We ran LDA on CoPSe in P213 and found that its volume is 13.7 Å³/atom.

We ran vdW-DF on NaK2I3 in P-3m1 and found that its volume is 43.0 Å³/atom.